180° domain wall on (100) in polar orthorhombic (Pca21) ZrO$_2$, with the tetragonal pattern reversed and the polar layers shifted by half a cell by r2SCAN+rVV10 -> mean Zr bond length in the bulk-like region of a domain 2.160 Å, mean bond distance around Zr atoms at the domain wall 2.189 Å, mean zirconium bond length at the transition state of the moving domain wall 2.193 Å